DFT results

Ge₃Si₂ in R3̄m, biaxially strained by +4.5% in the (0001) plane, cell otherwise fixed by PET-OMAD-S (machine-learned potential) → frequency of the lowest Γ-point optical mode (negative values denote imaginary frequencies) 52.69 cm-1